DFT results

| Crystal | Symmetry | Method | Vertical distance between the top and bottom atoms of a layer [Å] | Layer strain upon isolation from the bulk [%] | Layer-to-layer distance in the crystal [Å] | Minimum interlayer atom–atom distance [Å] |
|---|---|---|---|---|---|---|
| nickel selenide | P-3m1, trigonal | r²SCAN+rVV10 | 3.23 | -1.2 | 6.15 | 3.69 |